Simulation summary

* ordered CdS0.6Se0.4 (Cm), (001) biaxial strain, ε = -3%: DFT-PBE calculated band gap 0.68 eV